First-principles data

* K3MnCrO8 [R3m], electrons: r²SCAN + SOC (remark: The undoped crystal's own electrons and holes change the coefficient by 10 μV/K or more up to 10¹⁸ per cm³ at 600 K and up to 10²⁰ at 900 K, and the second set's often at heavier doping and lower temperature too. Those values, of which some even have their sign reversed, hang on the gap, and on giving electrons and holes the same relaxation time. r2SCAN usually makes a gap too narrow. HSE06 gives these bands a gap of 2.05 eV; The electrons are so heavy that they may hop rather than move in bands, which the calculation assumes) (PF/τ)_max (300 K) 4.1 ×10¹⁰ W/(m K² s), (PF/τ)_max (600 K) 3.4 ×10¹⁰ W/(m K² s), (PF/τ)_max (900 K) 2.7 ×10¹⁰ W/(m K² s)
* Ba2ScSbO6 [Fm-3m], holes: HSE06 + SOC (PF/τ)_max (300 K) 34 ×10¹⁰ W/(m K² s), (PF/τ)_max (600 K) 60 ×10¹⁰ W/(m K² s), (PF/τ)_max (900 K) 73 ×10¹⁰ W/(m K² s)